r2SCAN+rVV10 gives the tin molybdenum telluride SnMo2Te6 (space group P-3m1) (remark: doubtful: the average over energy may be far from the value at the Fermi level itself, and can even change the other way) an electronic DOS in a window of about ±0.2 eV centered on the Fermi energy of 0.588 states/eV per atom.